N₃Ru₂Ta₄ [#12] by PBEsol -> mean distance from the Ru site to its 3 nearest neighbours 2.158 Å